DFT results

Compound & Functional & Remark & n-type SBH [eV] & p-type SBH [eV] \\
\hline
cubic ZrRu(110) contact to orthorhombic YF3(111) & r2SCAN+rVV10 with HSE06 band edges & this method failed a lab check: a barrier's change between two metals on one substrate & 3.58 & 6.73 \\